## α-quartz SiO2 in P3221, Pt in an interstitial position, charge +1, spin 1/2, about C2 symmetry, nucleus: Si with 4 O at 1.60 to 1.64 Å, 3.28 Å from the atom with the most spin, mean of 2 alike
DFT-HSE06 results
remark: the isotropic part lacks core polarization
smallest-magnitude principal value of the ²⁹Si hyperfine tensor: 1.44 MHz
²⁹Si principal hyperfine coupling constant (intermediate in magnitude): 2.39 MHz
largest-magnitude principal component of A(²⁹Si): 2.58 MHz

## N on O's site in amorphous InGaZnO4, at an O site originally bonded to Ga at 1.83 Å, Zn at 1.93 Å, Zn at 1.96 Å
DD-PBE0 results
remark: a learned potential made the glass; not checked against measurements, and a related check on crystals missed; a single hole may be bound too weakly; one site in one model
(0/−) thermodynamic transition level below the conduction band edge: 1.03 eV
acceptor ionization energy (0/−): 2.50 eV

## amorphous HfO2 surface with an OH density of 6.7 nm⁻², tetrakis(dimethylamido)hafnium adsorbed on a full inhibitor layer of butylamine (bound by BuNH2 + OH* → C4H10N* + H2O; 4.2 per nm²), 1.19 nm² surface unit cell
HSE06-D3(BJ)//r2SCAN+rVV10 results
remark: not checked against measurements; one patch of a glass that a learned potential made
adsorption energy of the intact molecule, negative when bound: -0.78 eV

## Zr(NMe2)4 adsorbed on Ir(111), with a quarter layer of O in fcc hollows (2×2), coverage 0.98 per nm², intact
r2SCAN+rVV10 results
remark: not checked against measurements
adsorption energy E_ads (negative = exothermic): -3.92 eV